DFT results

amorphous ternary oxide containing indium and gallium in a mole ratio of 2 to 1, O atom (neighbours Ga at 1.82 Å (which has 4 O), Ga at 1.93 Å (5 O), In at 2.09 Å (6 O); 2.7 Å from the defect) at an O vacancy holding one H (charge -1; as H on metal; the missing O was bonded to 1 In and 2 Ga; nearest metals Ga at 1.7 Å, Ga at 1.9 Å, In at 1.9 Å, In at 3.2 Å and In at 3.3 Å) by LAK on r2SCAN geometries (remark: such values missed their lab check; a learned potential made the glass; it may ionize in a larger cell; metals trap two of the electrons, and in HSE06 such forms are almost never as stable as charge +1) => quadrupole coupling C_Q of ¹⁷O 5.10 MHz, field-gradient asymmetry η 0.18
amorphous Ga-Zn oxide (Ga:Zn = 2:1), O atom (bonded to 2 Ga and 1 Zn at 1.84 to 1.92 Å), defect-free, quenched sample 8 by HSE06 on r2SCAN geometries (remark: such values missed their lab check; a learned potential made the glass) => quadrupole coupling C_Q of ¹⁷O 5.85 MHz
a-InGaZnO (In:Ga:Zn = 5:1:6), O atom (bonded to 2 In and 2 Zn; 3.41 Å from the defect) at interstitial H (charge +1; as a hydroxyl; nearest metals Zn at 2.4 Å, Ga at 2.5 Å, In at 2.7 Å, In at 2.7 Å and In at 3.0 Å) by HSE06 on r2SCAN geometries (remark: such values missed their lab check; a learned potential made the glass; includes a lasting rearrangement of the glass; the sign means little, as η is near 1) => quadrupole coupling C_Q of ¹⁷O -0.75 MHz
amorphous ternary oxide containing indium and gallium in a mole ratio of 1 to 5, O atom (bonded to 1 In and 2 Ga; 3.34 Å from the defect) at interstitial H (charge +1; as a hydroxyl; nearest metals Ga at 2.4 Å, Ga at 2.6 Å, Ga at 2.9 Å, Ga at 2.9 Å and In at 3.1 Å) by LAK on r2SCAN geometries (remark: such values missed their lab check; a learned potential made the glass; includes a lasting rearrangement of the glass) => quadrupole coupling C_Q of ¹⁷O -3.84 MHz
a-InGaZnO (In:Ga:Zn = 1:2:1), O atom (bonded to 1 In and 2 Ga; 2.74 Å from the defect) at an O vacancy (charge 0; the missing O was bonded to 2 In, 1 Ga and 1 Zn; nearest metals Zn at 1.7 Å, In at 2.1 Å, In at 2.1 Å, Ga at 2.5 Å and In at 3.3 Å) by DFT (r2SCAN) (remark: such values missed their lab check; a learned potential made the glass) => quadrupole coupling C_Q of ¹⁷O 5.77 MHz, field-gradient asymmetry η 0.47
amorphous ternary oxide containing gallium and zinc in a mole ratio of 5 to 1, O atom (bonded to 3 Ga at 1.88 to 1.96 Å), undefected host, quenched structure no. 5 by DFT (r2SCAN) (remark: such values missed their lab check; a learned potential made the glass) => quadrupole coupling C_Q of ¹⁷O 5.84 MHz, field-gradient asymmetry η 0.25
amorphous ternary oxide containing gallium and zinc in a mole ratio of 1 to 2, O atom (bonded to 2 Ga and 1 Zn; 3.45 Å from the defect) at an O vacancy (charge +2; the missing O was bonded to 1 Ga and 3 Zn; nearest metals Zn at 2.3 Å, Zn at 2.4 Å, Zn at 2.7 Å, Ga at 3.0 Å and Ga at 3.5 Å) by DFT (r2SCAN) (remark: such values missed their lab check; a learned potential made the glass) => quadrupole coupling C_Q of ¹⁷O 5.64 MHz, field-gradient asymmetry η 0.39
amorphous In2O3, O atom (bonded to 4 In at 2.14 to 2.29 Å), defect-free, quenched sample 7 by HSE06 on r2SCAN geometries (remark: such values missed their lab check; a learned potential made the glass) => quadrupole coupling C_Q of ¹⁷O 3.01 MHz
amorphous In-Ga-Zn oxide (In:Ga:Zn = 2:1:1), O atom (bonded to 2 Ga and 1 Zn; 2.93 Å from the defect) at an O vacancy with one H 2.3 Å away (charge -1; as H on metal; the missing O was bonded to 1 In, 1 Ga and 1 Zn; the metals nearest to the vacant site are Ga at 1.6 Å, In at 1.8 Å, Zn at 2.6 Å, Zn at 2.9 Å and Ga at 3.4 Å) by DFT (r2SCAN) (remark: such values missed their lab check; a learned potential made the glass; metals trap two of the electrons, and in HSE06 such forms are almost never as stable as charge +1) => quadrupole coupling C_Q of ¹⁷O 4.85 MHz, field-gradient asymmetry η 0.63
amorphous In-Ga-Zn oxide (In:Ga:Zn = 3:1:1), O atom (bonded to 4 In; 2.71 Å from the defect) at an O vacancy with one H 2.9 Å away (charge -1; as H on metal; the missing O was bonded to 2 In, 1 Ga and 1 Zn; the metals nearest to the vacant site are Ga at 1.4 Å, In at 2.0 Å, In at 2.2 Å, Zn at 2.4 Å and Ga at 3.2 Å) by HSE06 on r2SCAN geometries (remark: such values missed their lab check; a learned potential made the glass; the structure isn't a minimum in HSE06; it may ionize in a larger cell; metals trap two of the electrons, and in HSE06 such forms are almost never as stable as charge +1; the sign means little, as η is near 1) => quadrupole coupling C_Q of ¹⁷O -1.95 MHz
a-InGaZnO (In:Ga:Zn = 4:1:1), O atom (bonded to 3 In and 1 Zn; 3.98 Å from the defect) at interstitial H (charge +1; as a hydroxyl; nearest metals In at 2.5 Å, Zn at 2.5 Å, In at 2.6 Å, In at 2.8 Å and In at 3.0 Å) by HSE06 on r2SCAN geometries (remark: such values missed their lab check; a learned potential made the glass) => quadrupole coupling C_Q of ¹⁷O -2.97 MHz
amorphous ternary oxide containing indium and zinc in a mole ratio of 1 to 1, O atom (bonded to 2 In and 2 Zn; 3.63 Å from the defect) at an O vacancy (charge 0; the missing O was bonded to 1 In and 3 Zn; nearest metals In at 1.5 Å, Zn at 1.9 Å, Zn at 2.2 Å, Zn at 2.9 Å and Zn at 3.3 Å) by LAK on r2SCAN geometries (remark: such values missed their lab check; a learned potential made the glass) => quadrupole coupling C_Q of ¹⁷O -1.10 MHz
amorphous ternary oxide containing indium and zinc in a mole ratio of 1 to 2, O atom (bonded to 2 In and 2 Zn at 1.90 to 2.43 Å), undefected host, quenched structure no. 3 by DFT (r2SCAN) (remark: such values missed their lab check; a learned potential made the glass) => quadrupole coupling C_Q of ¹⁷O -1.48 MHz, field-gradient asymmetry η 0.58
amorphous In-Ga-Zn oxide (In:Ga:Zn = 3:1:2), O atom (bonded to 1 In and 2 Ga; 3.18 Å from the defect) at an O vacancy holding one H (charge +1; as H on metal; the missing O was bonded to 1 In and 2 Zn; nearest metals Zn at 1.9 Å, Zn at 2.0 Å, In at 2.1 Å, In at 3.3 Å and Ga at 3.4 Å) by DFT (r2SCAN) (remark: such values missed their lab check; a learned potential made the glass) => quadrupole coupling C_Q of ¹⁷O 5.17 MHz, field-gradient asymmetry η 0.27
amorphous ternary oxide containing gallium and zinc in a mole ratio of 1 to 1, O atom (bonded to 2 Ga and 1 Zn; 3.68 Å from the defect) at interstitial H (charge -1; as a hydroxyl; nearest metals Zn at 2.3 Å, Zn at 2.4 Å, Ga at 2.6 Å, Zn at 2.9 Å and Ga at 2.9 Å) by DFT (r2SCAN) (remark: such values missed their lab check; a learned potential made the glass; metals trap two of the electrons; includes a lasting rearrangement of the glass) => quadrupole coupling C_Q of ¹⁷O 5.53 MHz, field-gradient asymmetry η 0.48
amorphous ternary oxide containing indium and zinc in a mole ratio of 2 to 1, O atom (bonded to 2 In and 2 Zn at 1.98 to 2.23 Å), undefected host, quenched structure no. 6 by DFT (r2SCAN) (remark: such values missed their lab check; a learned potential made the glass) => quadrupole coupling C_Q of ¹⁷O 1.38 MHz, field-gradient asymmetry η 0.69
a-InGaZnO (In:Ga:Zn = 1:4:1), O atom (bonded to 1 In and 2 Ga; 3.40 Å from the defect) at an O vacancy holding one H (charge +1; as H on metal; the missing O was bonded to 2 Ga and 1 Zn; nearest metals Zn at 1.6 Å, Ga at 1.7 Å, Ga at 3.1 Å, Ga at 3.1 Å and Ga at 3.3 Å) by HSE06 on r2SCAN geometries (remark: such values missed their lab check; a learned potential made the glass) => quadrupole coupling C_Q of ¹⁷O 3.84 MHz
amorphous In-Ga oxide (In:Ga = 3:1), O atom (bonded to 3 In and 1 Ga at 1.85 to 2.60 Å), defect-free, quenched sample 5 by DFT (r2SCAN) (remark: such values missed their lab check; a learned potential made the glass) => quadrupole coupling C_Q of ¹⁷O 3.85 MHz, field-gradient asymmetry η 0.12
a-InGaZnO (In:Ga:Zn = 5:1:3), O atom (bonded to 3 In and 1 Zn at 2.01 to 2.29 Å), undefected host, quenched structure no. 5 by HSE06 on r2SCAN geometries (remark: such values missed their lab check; a learned potential made the glass) => quadrupole coupling C_Q of ¹⁷O 2.09 MHz
amorphous In-Ga-Zn oxide (In:Ga:Zn = 3:2:1), O atom (bonded to 3 In and 1 Zn at 2.03 to 2.21 Å), defect-free, quenched sample 3 by HSE06 on r2SCAN geometries (remark: such values missed their lab check; a learned potential made the glass) => quadrupole coupling C_Q of ¹⁷O -3.10 MHz
amorphous ternary oxide containing gallium and zinc in a mole ratio of 1 to 5, O atom (bonded to 1 Ga and 3 Zn at 1.87 to 2.09 Å) (the higher in coupling of 2 such), undefected host, quenched structure no. 4 by DFT (r2SCAN) (remark: such values missed their lab check; a learned potential made the glass; the sign means little, as η is near 1) => quadrupole coupling C_Q of ¹⁷O 2.73 MHz, field-gradient asymmetry η 0.97
amorphous ternary oxide containing indium and gallium in a mole ratio of 1 to 2, O atom (bonded to 2 In and 1 Ga at 1.88 to 2.16 Å), undefected host, quenched structure no. 5 by DFT (r2SCAN) (remark: such values missed their lab check; a learned potential made the glass) => quadrupole coupling C_Q of ¹⁷O 4.24 MHz, field-gradient asymmetry η 0.68
amorphous In-Ga-Zn oxide (In:Ga:Zn = 2:3:1), O atom (bonded to 1 In, 2 Ga and 1 Zn at 1.84 to 2.45 Å), defect-free, quenched sample 5 by DFT (r2SCAN) (remark: such values missed their lab check; a learned potential made the glass) => quadrupole coupling C_Q of ¹⁷O 2.97 MHz, field-gradient asymmetry η 0.64
amorphous InGaZnO₄, O atom (bonded to 1 In, 1 Ga and 1 Zn; 3.28 Å from the defect) at interstitial H (charge -1; as a hydroxyl; nearest metals Ga at 2.6 Å, Ga at 2.7 Å, In at 2.9 Å, Ga at 3.0 Å and Ga at 3.4 Å) by LAK on r2SCAN geometries (remark: such values missed their lab check; a learned potential made the glass; metals trap two of the electrons, and in HSE06 such forms are almost never as stable as charge +1; includes a lasting rearrangement of the glass) => quadrupole coupling C_Q of ¹⁷O 5.08 MHz